First-principles data

We ran r2SCAN on the (010) surface of MgSiAs₂ (#33) and found that its surface energy γ is 0.62 J m⁻². We ran r2SCAN+rVV10 on the (022̄1) surface of Na₂SnGeI₃Br₃ (#146) (remark: perhaps lowered by a distortion) and found that its surface energy γ is 0.19 J m⁻². When the (010) surface of Hf₂TiPt₃Zn₃ (#63) is calculated with r2SCAN, the surface energy γ is 1.77 J m⁻². When the (103) surface of AgAlSi₂As₂P₂ (#81) is calculated with r2SCAN (remark: may be polar), the surface energy γ is 0.76 J m⁻². We ran r2SCAN on the (101̄7) surface of Sc₄Zr₅ (#166) and found that its surface energy γ is 1.53 J m⁻². When the (112) surface of CsAgF2 (P4/mmm) is calculated with r2SCAN (remark: perhaps lowered by a distortion), the surface energy γ is 0.22 J m⁻². We ran r2SCAN on the (001) surface of FeCo₅Ga₄ (#123) and found that its surface energy γ is 2.28 J m⁻². When the (312) surface of Y2BiO2 (Cmce) is calculated with r2SCAN+rVV10 (remark: perhaps lowered by a distortion), the surface energy γ is 1.00 J m⁻². We ran r2SCAN on the (110) surface of MoB₄ (#71) and found that its surface energy γ is 2.05 J m⁻². When the (101) surface of ZnAlSiN3 (P21) is calculated with r2SCAN, the surface energy γ is 1.96 J m⁻². We ran r2SCAN on the (111) surface of MnNi₇ (#225) and found that its surface energy γ is 2.09 J m⁻². When the (202̄1) surface of HfZrN₂ (#194) is calculated with r2SCAN, the surface energy γ is 2.26 J m⁻². When the (110) surface of Cr2AlSi3 (P4mm) is calculated with r2SCAN, the surface energy γ is 1.56 J m⁻². We ran LDA on the (110) surface of Sc₆Mg₂Zn (#139) and found that its surface energy γ is 1.24 J m⁻². We ran r2SCAN on the (0001) surface of GaSiCN (R3m) (remark: may be polar) and found that its surface energy γ is 3.44 J m⁻². When the (111) surface of Y₂RhAg (#225) is calculated with PBEsol, the surface energy γ is 1.23 J m⁻². When the (011̄1) surface of Cr(IO₃)(SeO₃) (#143) is calculated with r2SCAN+U (remark: may be polar), the surface energy γ is 0.66 J m⁻². We ran r2SCAN on the (010) surface of SrGa₂Si₄ (#36) (remark: perhaps lowered by a distortion) and found that its surface energy γ is 0.92 J m⁻². When the (111) surface of HfZrO₄ (#4) is calculated with r2SCAN, the surface energy γ is 1.39 J m⁻². When the (10-17) surface of KSbTe2 (R-3m) is calculated with r2SCAN+rVV10, the surface energy γ is 0.35 J m⁻². We ran r2SCAN on the (102) surface of ZnPdIn₂Te₄ (#121) and found that its surface energy γ is 0.22 J m⁻². We ran r2SCAN on the (101) surface of Sc₃C₄ (#83) and found that its surface energy γ is 1.41 J m⁻². We ran r2SCAN+rVV10 on the (211) surface of Cs₂AgGaBr₄Cl₂ (#139) and found that its surface energy γ is 0.25 J m⁻². We ran r2SCAN+U+rVV10 on the (001) surface of Rb2MnZr3O2F12 (Imm2) (another cut) and found that its surface energy γ is 0.64 J m⁻².